## Al6MoO12 [R-3]
PBEsol+DMFT results
theoretical band gap: 3.21 eV